Computed values

Formula, Space group, System, Functional, Remark, Calculated energy band gap [eV]
SrCa3Ge2, Pmc21, -, B3PW91, -, 1.3
Si3C (11-20) surface, P-6m2, 8.5 Å thick film, DFT-PBEsol, doubtful: the gap is so narrow that the bands may be crossed or inverted, 0.1